When an F atom (bonded to H, and to Ru of the surface; donating an H bond to O) of intact adsorbed HF on Ru(0001) surface with a 1/4 ML p(2×2) oxygen adlayer in hcp hollow sites (adsorbate coverage of 0.99 per nm²) is calculated with r²SCAN ΔSCF on r²SCAN+rVV10 geometries (remark: not checked against measurements), the F 1s BE shift (after adding the work function of the surface without adsorbates, reference: F attached to H in HF vapor) is -2.65 eV, the initial-state contribution to the F 1s core-level shift relative to F bonded to H in gas-phase HF, with the work function of the adsorbate-free surface added is 1.27 eV and the F 1s core-level shift minus its initial-state part, both relative to F bonded to H in gas-phase HF and with the adsorbate-free surface work function added is -3.92 eV.
When an F atom (bonded to In of the surface; F-surface In 2.09 Å) of reacted ClF3 (split into ClF2O (with O from the slab, on In) and F (on In)) on a-InGaZnO4 with OH coverage of 6.9 nm⁻² (adsorbate coverage of 0.86 per nm²) is calculated with HSE06 ΔSCF on r²SCAN+rVV10 geometries (remark: not checked against measurements; one small patch, and a learned potential made the glass; the surface is metastable, as it has a lower form; other products may be lower), the F 1s XPS chemical shift from gas-phase ClF3 (reference averaged over its chemically distinct F atoms bonded to Cl) is -5.40 eV.
When an F atom (bonded to Ti; accepting an H bond from O; one of 4 alike) of intact adsorbed TiF4 on (101) surface of α-cristobalite SiO2 with a single-silanol density of 4.9 nm⁻² (adsorbate coverage of 0.61 per nm²) is calculated with r²SCAN ΔSCF on r²SCAN+rVV10 geometries (remark: not checked against measurements), the F 1s BE shift (reference: F attached to Ti in TiF4 vapor) is -1.89 eV, the F 1s XPS shift due to initial-state effects, relative to Ti-bound F in TiF4 vapor is -0.93 eV and the final-state component ΔE_final of the F 1s shift from F bonded to Ti in TiF4 gas is -0.96 eV.
We ran r²SCAN ΔSCF on r²SCAN+rVV10 geometries on an F atom (bonded to P) of intact adsorbed PF5 on hydroxylated α-Al2O3(0001) surface with 15.3 bridging OH groups per nm² (adsorbate coverage of 0.73 per nm²) (remark: not checked against measurements; at best metastable, as a reacted form is lower; a bond of the surface opens) and found that its F 1s core-level binding energy shift ΔEB referenced to F in the 1.54 Å F–P bond of the free PF5 molecule is -4.39 eV, its initial-state part of the F 1s shift (relative to F bonded to P in gaseous PF5, 1.54 Å from its heavy neighbour) is -3.48 eV and its final-state (screening) part of the F 1s shift (relative to F bonded to P in gaseous PF5, 1.54 Å from its heavy neighbour) is -0.91 eV.
When an F atom (bonded to Mo, and to Ir of the surface; one of 2 alike) of intact adsorbed MoF6 on (2×2) phase of fcc-site O on Ir(111) at 1/4 ML coverage (adsorbate coverage of 0.98 per nm²) is calculated with RPBE ΔSCF on r²SCAN+rVV10 geometries (remark: not checked against measurements; partly dissociated, with a bond stretched by over 18%; a bond of the surface opens), the F 1s BE shift (after adding the work function of the surface without adsorbates, reference: F attached to Mo in MoF6 vapor) is -4.55 eV.
When an F atom (bonded to C, and to Hf of the surface) of intact adsorbed hexafluoroacetylacetone (enol) on OH-terminated m-HfO2(-111) (terminal OH: 2.3 nm⁻², bridging OH: 2.3 nm⁻²) (adsorbate coverage of 0.76 per nm²) is calculated with PBEsol ΔSCF on r²SCAN+rVV10 geometries (remark: not checked against measurements; at best metastable, as a reacted form is lower; a bond of the surface opens), the chemical shift ΔEb of the F 1s photoelectron line against C-bonded F (1.35 Å from its heavy-atom neighbour) in hexafluoroacetylacetone vapour is -1.46 eV.
We ran HSE06 ΔSCF on r²SCAN+rVV10 geometries on an F atom (bonded to Si of the surface; one of 2 alike) of reacted ClF3 (split into ClF (with no bond to the surface) and 2 × F (on Si)) on Si(111) surface with each outermost Si atom capped by one H atom (adsorbate coverage of 0.87 per nm²) (remark: not checked against measurements; other products may be lower) and found that its F 1s XPS chemical shift from gas-phase ClF3 (reference averaged over its chemically distinct F atoms bonded to Cl) is -3.10 eV.